Computed values

Calculations on the reaction GeH4 → GeH3* + H* (with the H going to the surface's O, opening one of the surface's Si-O bonds) on amorphous SiO2 with 4.1 OH per nm² (1.45 nm² cell, gas at 10 Pa) with transition-state theory on r2SCAN+rVV10 (remark: this method missed its lab check on sticking probabilities; one patch of a glass that a learned potential made; the product can fall back, so it assumes a further step that takes 1 s; the reference surface relaxed to a lower form; the slab has a lower form; with estimated vibrations) yield a log10 of the net turnover frequency in s⁻¹ at 150 °C, neglecting competing reactions of -23.7, a log10 of the net turnover frequency in s⁻¹ at 250 °C, neglecting competing reactions of -19.0, a log10 of the net turnover frequency in s⁻¹ at 350 °C, neglecting competing reactions of -16.7 and a log10 of the net turnover frequency in s⁻¹ at 450 °C, neglecting competing reactions of -16.1.